Computed values

O$_6$SnTi$_2$ (space group #162) by G0W0@r2SCAN (with r2SCAN's spin-orbit coupling added) -> computed direct bandgap E$_g$,dir (G0W0 with SOC) 4.10 eV, computed G₀W₀+SOC gap difference E$_g$(direct) − E$_g$(fundamental) 0.48 eV
CdMg$_2$S$_3$ (space group #9) by G0W0@r2SCAN (with r2SCAN's spin-orbit coupling added) -> computed direct bandgap E$_g$,dir (G0W0 with SOC) 4.30 eV, computed G₀W₀+SOC gap difference E$_g$(direct) − E$_g$(fundamental) 0.00 eV